First-principles data

Compound, Space group, Theory, net magnetization [μ_B/atom]
NbTi3KO9, "Pmn2_1, orthorhombic", r2SCAN meta-GGA, 0.00
InRhY, "P-62m, hexagonal", r2SCAN meta-GGA, 0.00
BaSiTeO6, "P312, trigonal", r2SCAN+rVV10, 0.00
Zr8C4O, P-4m2, r2SCAN meta-GGA, 0.00
GaInMgS4, "I-4, tetragonal", r2SCAN meta-GGA, 0.00
CrSe7F48, "R-3, rhombohedral", HSE06+D3, 0.00
AlAcSr, "P6_3/mmc, hexagonal", r2SCAN meta-GGA, 0.00
GaFeLi2O4, "Pc, monoclinic", r2SCAN meta-GGA, 0.00